C40 Si<sub>2</sub>Ti, (10-10)-plane biaxial strain: +1% | r2SCAN | D(E) averaged from about 0.2 eV below to about 0.2 eV above E<sub>F</sub> 0.374 states/eV per atom | E(ε) − E(0) 3.387 meV per atom | mean in-plane stress σ<sub>∥</sub> (positive = tensile) 3.886 GPa
tetragonal Al<sub>4</sub>C<sub>5</sub>Nb (I4/m, No. 87), at the lattice parameters of Hf<sub>4</sub>NbC<sub>5</sub> | r2SCAN+SOC | D(E) averaged from about 0.2 eV below to about 0.2 eV above E<sub>F</sub> 0.536 states/eV per atom
Fe2PtAl3 (P4/mmm), +1% uniaxial strain along [100] | PET-OMat-S (machine-learned potential) | E(ε) − E(0) 0.509 meV per atom | stress along the uniaxial loading direction (positive for tension) 1.273 GPa
tetragonal CuO (P4<sub>2</sub>/mmc, No. 131), (110)-plane biaxial strain: +2.25% | r2SCAN | a-axis length 2.872 Å | cell length c 5.251 Å | mass density 6.111 g/cc | average nearest-neighbor distance 1.946 Å | minimum first-shell coordination distance d<sub>min</sub> of Cu 1.946 Å | longest Cu–X distance (X = first-shell neighbor) 1.946 Å; vs lab value: unstrained CuO (tenorite, C2/c): density = 6450 kg/m³, or 6.45 g/cm³